Computed values

| Compound | Space group | Method | Result |
|---|---|---|---|
| VW2Al8 | C2/m | DFT (r2SCAN) | mean Bader charge (V) -0.05 e; mean Bader charge (W) -3.58 e; mean Bader charge (Al) 0.90 e |
| SnTaS3 | Pnma | r2SCAN+rVV10 | mean Bader charge (Sn) 1.09 e; mean Bader charge (Ta) 1.97 e; mean Bader charge (S) -1.02 e |
| Au3Pd3Te8 | No. 166 | r2SCAN+rVV10 | mean Bader charge (Pd) -0.12 e; mean Bader charge (Au) -0.30 e; mean Bader charge (Te) 0.16 e |
| AgCdAsO4 | Fdd2 | DFT (r2SCAN) | mean Bader charge (Ag) 0.69 e; mean Bader charge (Cd) 1.39 e; mean Bader charge (As) 2.79 e; mean Bader charge (O) -1.22 e |
| PbCdF4 | P4/mmm | DFT (r2SCAN) | mean Bader charge (Pb) 1.62 e; mean Bader charge (Cd) 1.53 e; mean Bader charge (F) -0.79 e |
| MgNi6Sc5 | No. 71 | DFT (r2SCAN) | mean Bader charge (Sc) 1.48 e; mean Bader charge (Mg) 1.54 e; mean Bader charge (Ni) -1.49 e |
| IrNiSb6 | No. 12 | r2SCAN+rVV10 | mean Bader charge (Ni) -0.24 e; mean Bader charge (Ir) -0.89 e; mean Bader charge (Sb) 0.19 e |
| Ag3I2Cl | P3m1 | r2SCAN+rVV10 | mean Bader charge (Ag) 0.41 e; mean Bader charge (I) -0.32 e; mean Bader charge (Cl) -0.59 e |
| YRhPdSn | F-43m | DFT (r2SCAN) | mean Bader charge (Y) 1.69 e; mean Bader charge (Rh) -1.03 e; mean Bader charge (Pd) -0.81 e; mean Bader charge (Sn) 0.16 e |
| Po2RbTi | No. 15 | r2SCAN+rVV10 | mean Bader charge (Rb) 0.80 e; mean Bader charge (Ti) 1.28 e; mean Bader charge (Po) -1.04 e |
| Au2BiY5 | No. 140 | DFT (r2SCAN) | mean Bader charge (Y) 1.47 e; mean Bader charge (Au) -2.49 e; mean Bader charge (Bi) -2.10 e |
| C15 HfNi2 | No. 227 | DFT (r2SCAN) | mean Bader charge (Hf) 1.45 e; mean Bader charge (Ni) -0.73 e |
| AlS2Sn | No. 156 | r2SCAN+rVV10 | mean Bader charge (Al) 2.38 e; mean Bader charge (Sn) 0.56 e; mean Bader charge (S) -1.47 e |
| NiPt2Zn3 | No. 164 | DFT (r2SCAN) | mean Bader charge (Ni) 0.02 e; mean Bader charge (Pt) -0.85 e; mean Bader charge (Zn) 0.56 e |
| ScRh6Sb4 | P-6m2 | DFT (r2SCAN) | mean Bader charge (Sc) 1.63 e; mean Bader charge (Rh) -0.50 e; mean Bader charge (Sb) 0.35 e |
| RbTe2Y | No. 194 | r2SCAN+rVV10 | mean Bader charge (Rb) 0.78 e; mean Bader charge (Y) 1.89 e; mean Bader charge (Te) -1.33 e |
| TiNbAu6 | C2/m | DFT (r2SCAN) | mean Bader charge (Ti) 1.58 e; mean Bader charge (Nb) 1.54 e; mean Bader charge (Au) -0.52 e |
| Ca2NiIr3Ge4 | P-4m2 | DFT (r2SCAN) | mean Bader charge (Ca) 1.44 e; mean Bader charge (Ni) -0.11 e; mean Bader charge (Ir) -1.24 e; mean Bader charge (Ge) 0.24 e |
| PtRhY2 | No. 123 | DFT (r2SCAN) | mean Bader charge (Y) 1.68 e; mean Bader charge (Rh) -1.63 e; mean Bader charge (Pt) -1.74 e |
| C4H18Cl2CuN10O2 | No. 2 | r2SCAN+rVV10 | mean Bader charge (Cu) 1.11 e; mean Bader charge (C) 1.77 e; mean Bader charge (O) -1.22 e; mean Bader charge (N) -1.31 e; mean Bader charge (H) 0.49 e; mean Bader charge (Cl) -0.77 e |
| C15H9BrClN2O3Re | No. 2 | r2SCAN+rVV10 | mean Bader charge (N) -1.32 e; mean Bader charge (H) 0.10 e; mean Bader charge (Re) 1.51 e; mean Bader charge (C) 0.32 e; mean Bader charge (O) -1.22 e; mean Bader charge (Br) -0.61 e |
| Cl4InU | No. 15 | r2SCAN+U | mean Bader charge (In) 0.81 e; mean Bader charge (U) 2.15 e; mean Bader charge (Cl) -0.74 e |
| LiNi2O10P3 | No. 11 | r2SCAN+U | mean Bader charge (Li) 0.92 e; mean Bader charge (Ni) 1.45 e; mean Bader charge (P) 3.88 e; mean Bader charge (O) -1.55 e |
| IrKP | No. 129 | r2SCAN+rVV10 | mean Bader charge (K) 0.61 e; mean Bader charge (Ir) -0.32 e; mean Bader charge (P) -0.23 e |